Simulation summary

When anatase TiO2 with 2 Ta for Ti and 2 N for O in 8 formula units (lowest arrangement found, stress-free, space group P2221, the ideal anatase cell's axes a ≤ b, single domain at 0 K and fixed strain) is calculated with DFT-PBEsol (remark: the same calculation in r2SCAN+rVV10 missed its lab check), the smallest principal value of the zero-frequency dielectric tensor is 28.3, the middle eigenvalue of the static dielectric tensor is 64.9 and the largest principal component of the total (electronic + ionic) static dielectric tensor is 70.1.
We ran DFT (LDA) on rutile-structured TiO₂ with Ta-for-Ti substitutions and Ti vacancies (4 and 1, respectively, per 12 f.u.) (lowest arrangement found, stress-free, space group Pmmm, the ideal rutile cell's axes a ≤ b, single domain at 0 K and fixed strain) (remark: the same calculation in r2SCAN+rVV10 missed its lab check; the rutile cell can't hold a distortion that may lower it; functionals disagree on whether it's polar; undoped rutile TiO2 comes out much too soft) and found that its smallest principal value of the zero-frequency dielectric tensor is 99.4, its middle eigenvalue of the static dielectric tensor is 244 and its largest principal component of the total (electronic + ionic) static dielectric tensor is 367.
When KNbO₃ perovskite ((001) film at +3% biaxial strain, space group Amm2, pseudocubic axes a ≤ b, single domain at 0 K and fixed strain) is calculated with DFT (LDA) (remark: the same calculation in r2SCAN+rVV10 missed its lab check; the cell is polar, so this may be a frozen ferroelectric's response), the smallest principal value of the zero-frequency dielectric tensor is 16.2, the middle eigenvalue of the static dielectric tensor is 24.5 and the largest principal component of the total (electronic + ionic) static dielectric tensor is 49.9.
When N-substituted rutile TiO₂ with interstitial hydrogen (16-f.u. supercell, 1 N_O, 1 H_i) (lowest arrangement found, stress-free, space group Cm, the ideal rutile cell's axes a ≤ b, single domain at 0 K and fixed strain) is calculated with DFT-PBEsol (remark: the same calculation in r2SCAN+rVV10 missed its lab check; the rutile cell can't hold a distortion that may lower it; the cell is polar, so this may be a frozen ferroelectric's response; undoped rutile TiO2 comes out much too soft), the smallest principal value of the zero-frequency dielectric tensor is 142, the middle eigenvalue of the static dielectric tensor is 286 and the largest principal component of the total (electronic + ionic) static dielectric tensor is 492.
When TiO₂:Ga (rutile, 2 Ga_Ti + 1 V_O in 8 f.u.) (lowest arrangement found, (110) film at 0% biaxial strain, space group Cm, the ideal rutile cell's axes a ≤ b, single domain at 0 K and fixed strain) is calculated with r2SCAN+rVV10 with PBEsol's Born charges and ε∞ (remark: this method missed its lab check; functionals disagree on whether it's polar; for one orientation of the dopants; the cell is polar, so this may be a frozen ferroelectric's response; undoped rutile TiO2 comes out much too soft), the smallest principal value of the zero-frequency dielectric tensor is 52.5, the middle eigenvalue of the static dielectric tensor is 86.4 and the largest principal component of the total (electronic + ionic) static dielectric tensor is 424.
We ran DFT (LDA) on anatase-type TiO₂ containing 1 oxygen vacancy and 2 Ti-site Y for every 8 formula units (lowest arrangement found, stress-free, space group P1, the ideal anatase cell's axes a ≤ b, single domain at 0 K and fixed strain) (remark: the same calculation in r2SCAN+rVV10 missed its lab check; the anatase cell is probably only metastable; the anatase cell is partly reconstructed) and found that its smallest principal value of the zero-frequency dielectric tensor is 15.1, its middle eigenvalue of the static dielectric tensor is 20.8 and its largest principal component of the total (electronic + ionic) static dielectric tensor is 24.8.
We ran r2SCAN+rVV10 with PBEsol's Born charges and ε∞ on TiO₂:Nd (rutile, 2 Nd_Ti + 1 V_O in 16 f.u.) (lowest arrangement found, stress-free, space group P1, the ideal rutile cell's axes a ≤ b, single domain at 0 K and fixed strain) (remark: this method missed its lab check; the rutile cell is partly reconstructed; the rutile cell can't hold a distortion that may lower it; the cell is polar, so this may be a frozen ferroelectric's response; undoped rutile TiO2 comes out much too soft) and found that its smallest principal value of the zero-frequency dielectric tensor is 35.8, its middle eigenvalue of the static dielectric tensor is 63.7 and its largest principal component of the total (electronic + ionic) static dielectric tensor is 104.
We ran r2SCAN+rVV10 with PBEsol's Born charges and ε∞ on rutile TiO2 with 1 Hf for Ti in 8 formula units ((110) film clamped to the lattice of RuO2, space group Cm, the ideal rutile cell's axes a ≤ b, single domain at 0 K and fixed strain) (remark: this method missed its lab check; functionals disagree on how polar it is; for one orientation of the dopants; the cell is polar, so this may be a frozen ferroelectric's response; its symmetry isn't settled; undoped rutile TiO2 comes out much too soft) and found that its smallest principal value of the zero-frequency dielectric tensor is 237, its middle eigenvalue of the static dielectric tensor is 413 and its largest principal component of the total (electronic + ionic) static dielectric tensor is 1710.
When perovskite BaTiO3 ((001) film clamped to the lattice of SrMoO3, space group Cm, pseudocubic axes a ≤ b, single domain at 0 K and fixed strain) is calculated with DFT-PBEsol (remark: the same calculation in r2SCAN+rVV10 missed its lab check; the cell is polar, so this may be a frozen ferroelectric's response), the smallest principal value of the zero-frequency dielectric tensor is 28.5, the middle eigenvalue of the static dielectric tensor is 115 and the largest principal component of the total (electronic + ionic) static dielectric tensor is 168.
When (In, Sb) co-doped rutile TiO₂ with 2 In and 2 Sb on Ti sites in 8 formula units (lowest arrangement found, stress-free, space group Cmmm, the ideal rutile cell's axes a ≤ b, single domain at 0 K and fixed strain) is calculated with DFT (LDA) (remark: the same calculation in r2SCAN+rVV10 missed its lab check; a very soft mode makes the permittivity uncertain along one axis; functionals disagree over twofold along one direction; functionals disagree on whether it's polar; undoped rutile TiO2 comes out much too soft), the smallest principal value of the zero-frequency dielectric tensor is 20.1, the middle eigenvalue of the static dielectric tensor is 26.5 and the largest principal component of the total (electronic + ionic) static dielectric tensor is 2410.
When perovskite-phase SrTiO₃ with 1 titanium substituted for strontium and 1 strontium vacancy for every 4 formula units (lowest arrangement found, stress-free, space group P1, pseudocubic axes a ≤ b ≤ c, single domain at 0 K and fixed strain) is calculated with r2SCAN+rVV10 with PBEsol's Born charges and ε∞ (remark: this method missed its lab check; omits the quantum motion that keeps real SrTiO3 non-polar), the smallest principal value of the zero-frequency dielectric tensor is 14.6, the middle eigenvalue of the static dielectric tensor is 26.8 and the largest principal component of the total (electronic + ionic) static dielectric tensor is 31.8.
When (Sc, F) co-doped rutile TiO₂ with 1 Sc replacing Ti and 1 F replacing O in 16 formula units (lowest arrangement found, stress-free, space group Cm, the ideal rutile cell's axes a ≤ b, single domain at 0 K and fixed strain) is calculated with DFT (LDA) (remark: the same calculation in r2SCAN+rVV10 missed its lab check; functionals disagree on how polar it is; the cell is polar, so this may be a frozen ferroelectric's response; undoped rutile TiO2 comes out much too soft), the smallest principal value of the zero-frequency dielectric tensor is 172, the middle eigenvalue of the static dielectric tensor is 218 and the largest principal component of the total (electronic + ionic) static dielectric tensor is 362.